First-principles data

* amorphous InGaZnO4 with a low mass density of 5.53 g cm⁻³, O atom (bonded to 2 Ga and 1 Zn; 2.88 Å from the defect) at an O vacancy holding one H (charge -1; as H on metal; the missing O was bonded to 4 In; nearest metals In at 1.9 Å, In at 2.0 Å, In at 2.5 Å, In at 2.7 Å and Ga at 3.6 Å): r²SCAN (remark: such values missed their lab check; a learned potential made the glass; metals trap two of the electrons, and in HSE06 such forms are almost never as stable as charge +1; includes a lasting rearrangement of the glass) electric quadrupole coupling constant C_Q of the O-17 nucleus 5.87 MHz, quadrupole asymmetry parameter η 0.35
* amorphous Ga-Zn oxide (Ga:Zn = 1:1), O atom (bonded to 2 Ga and 2 Zn; 3.57 Å from the defect) at interstitial H (charge +1; as a hydroxyl; nearest metals Zn at 2.4 Å, Zn at 2.4 Å, Zn at 2.5 Å, Ga at 2.6 Å and Ga at 2.7 Å): HSE06 on r2SCAN geometries (remark: such values missed their lab check; a learned potential made the glass; includes a lasting rearrangement of the glass) electric quadrupole coupling constant C_Q of the O-17 nucleus 3.67 MHz
* amorphous In-Ga-Zn-O (In:Ga:Zn = 1:1:2), O atom (of a hydroxyl; neighbours Ga at 1.88 Å (which has 4 O), Zn at 2.03 Å (3 O), In at 2.30 Å (6 O); H at 1.033 Å; 1.03 Å from the defect) at interstitial H (charge -1; as a hydroxyl; nearest metals Ga at 2.3 Å, Zn at 2.4 Å, Zn at 2.5 Å, Ga at 2.6 Å and In at 2.8 Å): HSE06 on r2SCAN geometries (remark: such values missed their lab check; a learned potential made the glass; metals trap two of the electrons, and in HSE06 such forms are almost never as stable as charge +1; includes a lasting rearrangement of the glass) electric quadrupole coupling constant C_Q of the O-17 nucleus -2.81 MHz, quadrupole asymmetry parameter η 0.26
* amorphous In-Ga-Zn-O (In:Ga:Zn = 1:1:4), O atom (bonded to 4 Zn at 1.87 to 2.14 Å), undefected host, quenched structure no. 1: r2SCAN with semicore states (remark: such values missed their lab check; a learned potential made the glass; the sign means little, as η is near 1) electric quadrupole coupling constant C_Q of the O-17 nucleus -3.25 MHz
* amorphous In-Ga-Zn-O (In:Ga:Zn = 4:2:3), O atom (bonded to 4 In; 3.34 Å from the defect) at an O vacancy holding one H (charge +1; as H on metal; the missing O was bonded to 2 In and 2 Zn; nearest metals Zn at 1.8 Å, Zn at 1.9 Å, In at 2.0 Å, In at 2.6 Å and In at 3.7 Å): HSE06 on r2SCAN geometries (remark: such values missed their lab check; a learned potential made the glass) electric quadrupole coupling constant C_Q of the O-17 nucleus 2.69 MHz
* amorphous In-Ga-Zn-O (In:Ga:Zn = 2:1:1), O atom (neighbours Zn at 1.93 Å (which has 4 O), In at 2.09 Å (4 O), In at 2.29 Å (5 O), Zn at 2.42 Å (5 O); 2.71 Å from the defect) at an O vacancy (charge +2; the missing O was bonded to 2 In and 1 Ga; nearest metals In at 2.2 Å, Ga at 2.7 Å, Zn at 2.7 Å, In at 2.7 Å and Zn at 3.0 Å): r²SCAN (remark: such values missed their lab check; a learned potential made the glass) electric quadrupole coupling constant C_Q of the O-17 nucleus -5.42 MHz, quadrupole asymmetry parameter η 0.76
* amorphous In-Ga-Zn-O (In:Ga:Zn = 1:4:1), O atom (bonded to 2 In and 2 Ga; 3.79 Å from the defect) at interstitial H (charge -1; as a hydroxyl; nearest metals Ga at 2.4 Å, Ga at 2.5 Å, Ga at 2.9 Å, In at 3.1 Å and Ga at 3.3 Å): LAK on r2SCAN geometries (remark: such values missed their lab check; a learned potential made the glass; metals trap two of the electrons, and in HSE06 such forms are almost never as stable as charge +1) electric quadrupole coupling constant C_Q of the O-17 nucleus -2.05 MHz
* amorphous In-Ga-Zn-O (In:Ga:Zn = 4:1:1), O atom (bonded to 4 In; 3.05 Å from the defect) at an O vacancy (charge 0; the missing O was bonded to 3 In and 1 Zn; nearest metals In at 1.7 Å, In at 2.1 Å, Zn at 2.3 Å, In at 2.4 Å and Zn at 3.3 Å): LAK on r2SCAN geometries (remark: such values missed their lab check; a learned potential made the glass; it may ionize in a larger cell) electric quadrupole coupling constant C_Q of the O-17 nucleus 2.25 MHz
* amorphous In-Zn oxide (In:Zn = 1:5), O atom (bonded to 2 In and 2 Zn; 3.06 Å from the defect) at an O vacancy holding two H (charge +2; as one H on metal and a hydroxyl; the missing O was bonded to 3 In; nearest metals In at 2.1 Å, In at 2.2 Å, In at 2.9 Å, Zn at 3.5 Å and In at 3.6 Å): HSE06 on r2SCAN geometries (remark: such values missed their lab check; a learned potential made the glass) electric quadrupole coupling constant C_Q of the O-17 nucleus -3.89 MHz
* a-In-Zn-O (cation ratio In:Zn = 1:1), O atom (bonded to 3 In and 1 Zn; 3.15 Å from the defect) at an O vacancy holding one H (charge +1; as H on metal; the missing O was bonded to 1 In and 3 Zn; nearest metals Zn at 1.7 Å, In at 2.2 Å, Zn at 2.4 Å, Zn at 2.5 Å and In at 3.3 Å): LAK on r2SCAN geometries (remark: such values missed their lab check; a learned potential made the glass) electric quadrupole coupling constant C_Q of the O-17 nucleus 1.04 MHz
* amorphous In-Ga-Zn-O (In:Ga:Zn = 3:1:2), O atom (bonded to 2 In and 2 Zn; 2.85 Å from the defect) at interstitial H (charge -1; as H on metal; nearest metals Zn at 1.7 Å, In at 1.9 Å, In at 2.8 Å, Zn at 3.0 Å and Zn at 3.2 Å): HSE06 on r2SCAN geometries (remark: such values missed their lab check; a learned potential made the glass; usually not the lowest form at this charge; includes a lasting rearrangement of the glass) electric quadrupole coupling constant C_Q of the O-17 nucleus 4.61 MHz
* a-In-Zn-O (cation ratio In:Zn = 1:3), O atom (bonded to 4 Zn; 2.98 Å from the defect) at an O vacancy holding two H (charge +2; as one H on metal and a hydroxyl; the missing O was bonded to 2 In and 2 Zn; nearest metals Zn at 1.8 Å, Zn at 2.3 Å, In at 2.5 Å, In at 2.6 Å and Zn at 2.8 Å): r²SCAN (remark: such values missed their lab check; a learned potential made the glass) electric quadrupole coupling constant C_Q of the O-17 nucleus 2.35 MHz, quadrupole asymmetry parameter η 0.70
* amorphous In-Ga-Zn oxide (In:Ga:Zn = 5:1:3), O atom (bonded to 2 In, 1 Ga and 1 Zn; 2.27 Å from the defect) at interstitial H (charge +1; as a hydroxyl; nearest metals In at 2.3 Å, In at 2.5 Å, In at 2.6 Å, Ga at 2.6 Å and In at 3.2 Å): HSE06 on r2SCAN geometries (remark: such values missed their lab check; a learned potential made the glass) electric quadrupole coupling constant C_Q of the O-17 nucleus -3.83 MHz
* a-Ga-Zn-O (cation ratio Ga:Zn = 1:2), O atom (bonded to 4 Zn at 1.91 to 2.07 Å), undefected host, quenched structure no. 1: HSE06 on r2SCAN geometries (remark: such values missed their lab check; a learned potential made the glass) electric quadrupole coupling constant C_Q of the O-17 nucleus 2.42 MHz
* amorphous In-Ga-Zn-O (In:Ga:Zn = 2:1:2), O atom (bonded to 2 In and 2 Zn; 2.88 Å from the defect) at an O vacancy holding two H (charge +2; as one H on metal and a hydroxyl; the missing O was bonded to 3 In and 1 Ga; nearest metals Ga at 1.8 Å, In at 2.3 Å, In at 2.5 Å, In at 2.5 Å and Ga at 3.6 Å): LAK on r2SCAN geometries (remark: such values missed their lab check; a learned potential made the glass) electric quadrupole coupling constant C_Q of the O-17 nucleus -1.78 MHz
* amorphous In2O3 (a-In2O3), O atom (bonded to 3 In; 3.48 Å from the defect) at an O vacancy holding one H (charge +1; as H on metal; the missing O was bonded to 3 In; nearest metals In at 2.1 Å, In at 2.3 Å, In at 3.1 Å, In at 3.7 Å and In at 3.9 Å): HSE06 on r2SCAN geometries (remark: such values missed their lab check; a learned potential made the glass; includes a lasting rearrangement of the glass) electric quadrupole coupling constant C_Q of the O-17 nucleus -5.21 MHz